Simulation summary

AuY (No. 63), geometry optimized at the r²SCAN level, axis convention a < c < b by r2SCAN with spin–orbit coupling -> mean Fermi velocity vF 4.30 ×10⁵ m/s
wurtzite AlN with Mg on 33.3% of the cation sites and Ta on 16.7% of the cation sites, stress-free, one quasi-random Al24Mg16Ta8N48 cell, uniform polarization reversal through the layered hexagonal structure by HSE06 on r2SCAN+rVV10 geometries -> calculated band gap (at the transition state) 2.61 eV
bare Ru(0001), Co atom (in C5H5Co; bonded to 5 C, and to 3 Ru of the surface) of the adsorbed product of the step Co(C5H5)(CO)* → Co(C5H5)* + CO* (earlier: CoCp(CO)2 dissociates at its bond to CO), coverage 0.99 per nm² by PBEsol ΔSCF on r2SCAN+rVV10 geometries (remark: its lab check passed, but had no case like this; not fully relaxed in its magnetic state; may be in another magnetic state; its calibration, in a metal, may not carry over; the product may have lower forms; less sure for a transition metal in a compound) -> cobalt 2p3/2 electron binding energy below the Fermi level after calibration against a single experimental peak 778.51 eV
the gas-phase dissociative ionization e⁻ + MePO3H2 → CH3P(O)OH + OH⁺ + 2 e⁻, parent molecule: methylphosphonic acid by r2SCAN-D4//ωB97X-D3(BJ) (remark: not checked against measurements) -> thermochemical threshold Eth(0 K) 17.85 eV
reaction Ir(acac)3* → Ir(acac)2* + acac* on Al/Ir-terminated IrAl(110), acac: acetylacetonate by rev-vdW-DF2 (remark: this method missed its lab check; DFT didn't follow the whole path) -> activation energy from the adsorbed reactant 0.84 eV, saddle-point energy with respect to the gaseous reactant -0.42 eV
wurtzite Al0.67Sc0.33N with Mg on 8.33% of the cation sites and Ti on 8.33% of the cation sites, stress-free, one quasi-random Al24Sc16Ti4Mg4N48 cell by r2SCAN+rVV10 (remark: not checked against measurements) -> unit-cell parameter a 3.324 Å, c lattice parameter 4.922 Å
anatase TiO2 with 1 Y for Ti and 1 interstitial H in 8 formula units, lowest arrangement found, stress-free, space group P1, the ideal anatase cell's axes a ≤ b by GGA-PBEsol (remark: not checked against measurements; includes local shifts around the defects) -> average polar displacement of Ti along a 0.012 Å, average Ti polar off-centering along b 0.042 Å, mean Ti polar displacement along the c axis 0.039 Å
AlTi2N (No. 194), diffusion of interstitial H, highest saddle point for diffusion in the (001) plane, H coordinated by 1 Al and 2 Ti by r²SCAN -> lower H vibrational frequency ħω normal to the jump path in a rigid host lattice 203 meV, upper local-mode energy ħω_⊥ of hydrogen transverse to the path (frozen host) 215 meV
(001)-oriented GaAs with a clean c(4×4)α surface, reaction PH3(g) → PH2* + H* (dissociative adsorption; PH2 goes to the Ga atom and H to the As atom) at the two atoms of one dimer (bare Ga and bare As), middle dimer in its block, cell area 1.28 nm² by rev-vdW-DF2//r2SCAN+rVV10 (remark: r2SCAN+rVV10 missed its lab check on barriers) -> ΔE‡ (from the adsorbed state) 1.32 eV, ΔE‡ measured from the infinitely separated reactants 0.68 eV, activation energy for the back reaction 0.98 eV
CF2 adsorption on chlorinated rutile-phase TiO2(110) (2.6 Cl_t and 2.6 Cl_br per nm²), molecular adsorption, coverage 0.87 nm⁻² by r2SCAN+rVV10 (remark: the gap nearly closes, so it's sensitive to the cell and method; a bond of the surface opens) -> shortest C_ads–O_surf bond distance 1.21 Å, largest change in C-F bond length on adsorption -0.027 Å
amorphous InGaZnO_x (In/Ga/Zn molar ratio 4/2/3), In atom (bonded to 5 O; to 6 O without the defect; 2.72 Å from the defect) at an O vacancy (charge +2; the missing O was bonded to 2 In, 1 Ga and 1 Zn; nearest metals In at 2.0 Å, Zn at 2.3 Å, Ga at 2.3 Å, In at 2.7 Å and In at 3.4 Å) by LAK on r2SCAN geometries (remark: such values missed their lab check, which had only other elements; a learned potential made the glass; the structure isn't a minimum in HSE06) -> indium-115 quadrupolar coupling C_Q 299 MHz
Si(100)-(2×1), with one Cl on each dimer atom, surface Si atom (bonded to 3 Si, and to C of the adsorbate; 1.9 Å below the adsorbate-free surface's top heavy atom) beside reacted GaEt3 (split into C4H10ClGa (with Cl from the slab, with no bond to the surface) and C2H5 (on Si)), coverage 0.85 per nm² by PBEsol ΔSCF on r2SCAN+rVV10 geometries (remark: its lab check passed, but had no case like this; other products may be lower) -> BE(Si 2p3/2) relative to E_vac of the surface prior to adsorption (single-line experimental calibration) 105.01 eV, XPS chemical shift of Si 2p3/2 from the substrate component 0.00 eV